Computed values

PBE+D3(BJ) run on HfSnSSe3 (P3m1), P = 4.5 GPa finished: change in volume = -9.225 %